DFT results

- the reaction N2O* → N2* + O* on Ru(0001) precovered with 1.3 cod per nm², 1.59 nm² cell, cod: 1,5-cyclooctadiene: optB88-vdW//rev-vdW-DF2 (remark: the same calculation in rev-vdW-DF2 missed its lab check on clean surfaces' barriers; the clean surface's value is doubtful; the clean surface's cell may differ in width) ΔE<sub>TS</sub> relative to the clean surface (gas-phase reference for both) -0.16 eV
- Ta<sub>4</sub>N<sub>5</sub> [I4/m], Li interstitial (Li<sub>i</sub>): PBEsol on r²SCAN geometries (remark: not checked against measurements) solution energy of Li relative to bulk Li -1.26 eV
- C on Si's site near the interface of SiO2 on 4H-SiC(1-100), 0.3 Å into the amorphous SiO2 from interface 1, at a site bonded to 1 C + 3 O: HSE06 (remark: one site in one model; one charge is only metastable; this method missed its lab check; includes rebonding) fixed-geometry +1 → 0 level above the valence-band edge of 4H-SiC 1.75 eV, energy gained by relaxing the defect in charge state 0 from the geometry of charge state +1 2.30 eV, mass-weighted atomic displacement on charge capture or emission, ΔQ (+1/0) 3.3 amu^½ Å
- wurtzite AlN [P63mc], Zr on Al's site next to interstitial H, charge +1, spin 1/2, about Cs symmetry, nucleus: Al with 4 N at 1.88 to 1.90 Å, 4.06 Å from the atom with the most spin: HSE06 (remark: this charge is never the stable one; the isotropic part lacks core polarization) aluminum-27 A-tensor principal value closest to zero 17.1 MHz, intermediate-magnitude principal component of A(²⁷Al) 17.1 MHz, principal ²⁷Al hyperfine coupling of largest magnitude 23.7 MHz
- TS for O penetration into the Si/Ti-terminated Ti<sub>5</sub>Si<sub>3</sub>(0001) surface, the least strongly bound of 10.4 O/nm² adsorbed atoms (5 per cell), the others staying on the surface, on the path between its preferred site in the top 2.15 Å and its preferred site 2.15 to 4.3 Å below the surface: rev-vdW-DF2 maximum displacement of a substrate atom due to all O atoms in the supercell 0.54 Å, host-lattice strain energy per cell due to all O atoms 1.69 eV
- additional N atom in a-TiN, single model, ground-state site, Ti neighbours (1.97, 2.01, 2.06, 2.18, 2.37 Å): r²SCAN (remark: a most stable site has a host atom moved to another place, and a lower one may have been missed; a learned potential made the glass) Bader charge Q<sub>B</sub> of nitrogen -1.77 e, est. partial vol. of N 6.7 Å^3, max. displacement u<sub>max</sub> of the host atoms (reached by N) 2.01 Å
- the reactant complex of the gas-phase abstraction Sb(N(CH3)2)3 + Cl → Sb(CH3NCH2)(N(CH3)2)2 + HCl, doublet: PW6B95-D3(BJ)//ωB97X-D3(BJ) (remark: not checked against measurements) H<sub>rel</sub> (298 K, separated reactants as zero) -172.0 kJ/mol
- amorphous indium gallium zinc oxide with an atomic ratio of In:Ga:Zn = 3:2:1, O atom (bonded to 1 In, 2 Ga and 1 Zn; 2.51 Å from the defect) at an O vacancy holding one H (charge +1; as H on metal; the missing O was bonded to 2 In, 1 Ga and 1 Zn; nearest metals Ga at 1.8 Å, Zn at 2.1 Å, In at 2.2 Å, In at 2.5 Å and In at 3.4 Å): HSE06 on r²SCAN geometries (remark: such values missed their lab check; a learned potential made the glass; the sign means little, as η is near 1) ¹⁷O C_Q 1.91 MHz
- bare GaAs(110), band of the antisymmetric deformation of CH3 bonded to N (3 modes per cell) at the reacting site after the step SiMe3(NMe2) → SiMe3* + NMe2*, A<sub>cell</sub> = 1.4 nm²: rev-vdW-DF2 (remark: not checked against measurements; the product may have lower forms) out-of-plane IR intensity per cell 2.0 km/mol
- iridium [Fm-3m], Mo_Ir at the 60° 1/2⟨110⟩ dislocation, 1/2⟨110⟩(111) slip system, dislocation line along ⟨110⟩, one defect every 8.1 Å along the dislocation: RPBE on PBEsol geometries (remark: the same calculation in r2SCAN missed its lab check in other metals) E<sub>b</sub> to the dislocation, positive if attractive 0.37 eV
- SiH3SiHSiH3 adsorbed on Si-terminated TaSi2(10-12) precovered with 7.9 Br per nm², 1.53 nm² cell: RPBE//rev-vdW-DF2 (remark: the same calculation in rev-vdW-DF2 missed its lab check on clean surfaces; the surface itself rearranges; an adsorbed state may be short-lived; the layer has a lower arrangement that the search missed; may include a further rebuilding of the surface) ΔE<sub>form</sub> (ref. SiH<sub>4</sub>(g) and H<sub>2</sub>(g)) 1.99 eV
- rutile titanium dioxide [P4<sub>2</sub>/mnm], Zn at the Ti position (ZnTi), net spin moment: 0 μB for charge 0, 1 μB for charge -1, metastable defect configuration for charge -1: HSE06 (remark: one charge is never the lowest (negative U); depends on the cell's size) mass-weighted structural difference ΔQ = (Σ m<sub>i</sub> ΔR_i²)^½ between charge states 0 and -1 1.44 amu^½ Å, largest shift in atomic position between the relaxed 0 and -1 charge states 0.10 Å
- Ga_Si near the interface of the SiO<sub>2</sub>-capped polar faces of Al<sub>0.25</sub>Ga<sub>0.75</sub>N, 1.8 Å into the a-SiO<sub>2</sub> layer from interface 1 with the (0001) metal face of Al<sub>0.25</sub>Ga<sub>0.75</sub>N, bonded to 4 O: r²SCAN (remark: one site in one model; shallow levels aren't counted) equilibrium charge state with E<sub>F</sub> = E<sub>VBM</sub> of Al<sub>0.25</sub>Ga<sub>0.75</sub>N 0.00 e, thermodynamically stable charge state at E<sub>F</sub> = E<sub>CBM</sub> in Al<sub>0.25</sub>Ga<sub>0.75</sub>N -1 e
- bixbyite indium(III) oxide, Ni at the In position (NiIn), In site of S<sub>6</sub> symmetry, q = -1, 2 unpaired electrons: HSE06 (partly with r²SCAN force constants) + T-matrix (remark: not checked against measurements; the defect's scattering is probably a little low; a charged defect's resonance can depend on the cell's size; leaves out scattering by the defect's spin or reorientation) lowest phonon resonance frequency (sharp or broad resonance) in the scattering phase shifts 4.8 THz
- amorphous In-Ga oxide (In:Ga = 1:2), O atom (bonded to 1 In and 2 Ga at 1.78 to 2.05 Å), defect-free, quenched sample 7: r²SCAN (remark: such values missed their lab check; a learned potential made the glass) ¹⁷O C_Q 4.80 MHz, asymmetry η<sub>Q</sub> of the quadrupole coupling tensor 0.62
- Si(110):H (1 H per top Si), etch step (*Si)(*SiH)2Si• + HCl(g) → (*Si)(*SiH)2SiCl + H(g) (the dangling bond taking Cl from HCl), 1.25 nm² slab model: r²SCAN+rVV10 Δμ per cell along the outward normal (final minus initial surface, any gaseous product removed) -0.10 e Å